DFT results

* Sc5Pb3 intermetallic (space group P6_3/mcm): DFT-r2SCAN Vzz at the Pb nucleus 26.3 ×10²¹ V/m², quadrupole asymmetry parameter for lead 0.20
* vanadium molybdenum gallium carbide VMo3Ga2C2 (space group P3m1): DFT-r2SCAN Vzz at the V nucleus 0.80 ×10²¹ V/m², quadrupole asymmetry parameter for vanadium 0.00, modulus of the vanadium nuclear quadrupole coupling e²Qq/h 1.00 MHz, V NQR frequency ν_NQR (highest line) 0.215 MHz
* Y2ScMgN (space group P4/mmm): DFT-r2SCAN Vzz at the Y nucleus -9.31 ×10²¹ V/m², quadrupole asymmetry parameter for yttrium 0.00, Vzz at the Sc nucleus -9.90 ×10²¹ V/m², quadrupole asymmetry parameter for scandium 0.00, modulus of the scandium nuclear quadrupole coupling e²Qq/h 52.6 MHz, Sc NQR frequency ν_NQR (highest line) 11.3 MHz
* YBSe3 (space group P2_1/c): DFT-r2SCAN Vzz at the Y nucleus -4.34 ×10²¹ V/m², quadrupole asymmetry parameter for yttrium 0.32, Vzz at the B nucleus 2.51 ×10²¹ V/m², quadrupole asymmetry parameter for boron 0.10, modulus of the boron nuclear quadrupole coupling e²Qq/h 2.47 MHz, B NQR frequency ν_NQR (highest line) 1.24 MHz
* Sc2Zn15In2 intermetallic (space group R-3m): DFT-r2SCAN Vzz at the Sc nucleus 0.62 ×10²¹ V/m², quadrupole asymmetry parameter for scandium 0.00, modulus of the scandium nuclear quadrupole coupling e²Qq/h 3.31 MHz, Sc NQR frequency ν_NQR (highest line) 0.710 MHz, Vzz at the In nucleus -8.60 ×10²¹ V/m², quadrupole asymmetry parameter for indium 0.00
* Zr4RhIr (space group I422): DFT-r2SCAN Vzz at the Zr nucleus 9.77 ×10²¹ V/m², quadrupole asymmetry parameter for zirconium 0.89, modulus of the zirconium nuclear quadrupole coupling e²Qq/h 41.6 MHz, Zr NQR frequency ν_NQR (highest line) 11.2 MHz, Vzz at the Rh nucleus -8.92 ×10²¹ V/m², quadrupole asymmetry parameter for rhodium 0.00
* Ba8AgAu5 (space group I-4): DFT-r2SCAN Vzz at the Ag nucleus -6.57 ×10²¹ V/m², quadrupole asymmetry parameter for silver 0.00
* sodium copper chloride NaCuCl3 (space group P-1): r²SCAN+U+rVV10 Vzz at the Na nucleus 0.46 ×10²¹ V/m², quadrupole asymmetry parameter for sodium 0.44, modulus of the sodium nuclear quadrupole coupling e²Qq/h 1.16 MHz, Na NQR frequency ν_NQR (highest line) 0.598 MHz, Vzz at the Cu nucleus -12.7 ×10²¹ V/m², quadrupole asymmetry parameter for copper 0.01
* C22H30O6S2 (space group P-1): r²SCAN+rVV10 Vzz at the S nucleus 2.04 ×10²¹ V/m², quadrupole asymmetry parameter for sulfur 0.74, modulus of the sulfur nuclear quadrupole coupling e²Qq/h 3.42 MHz, S NQR frequency ν_NQR (highest line) 1.86 MHz
* cesium thallium uranium bromide CsTlUBr6 (space group P-31c): r²SCAN+U Vzz at the Cs nucleus 0.98 ×10²¹ V/m², quadrupole asymmetry parameter for cesium 0.00, modulus of the cesium nuclear quadrupole coupling e²Qq/h 0.082 MHz, Cs NQR frequency ν_NQR (highest line) 0.017 MHz, Vzz at the Tl nucleus 4.14 ×10²¹ V/m², quadrupole asymmetry parameter for thallium 0.00
* Cs5Au2OI (space group Immm): r²SCAN+rVV10 Vzz at the O nucleus -2.39 ×10²¹ V/m², quadrupole asymmetry parameter for oxygen 0.13, modulus of the oxygen nuclear quadrupole coupling e²Qq/h 1.48 MHz, O NQR frequency ν_NQR (highest line) 0.442 MHz, Vzz at the I nucleus 3.66 ×10²¹ V/m², quadrupole asymmetry parameter for iodine 0.15
* YScIr intermetallic (space group Pnma): DFT-r2SCAN Vzz at the Y nucleus -1.09 ×10²¹ V/m², quadrupole asymmetry parameter for yttrium 0.53, Vzz at the Sc nucleus 1.15 ×10²¹ V/m², quadrupole asymmetry parameter for scandium 0.80, modulus of the scandium nuclear quadrupole coupling e²Qq/h 6.11 MHz, Sc NQR frequency ν_NQR (highest line) 1.22 MHz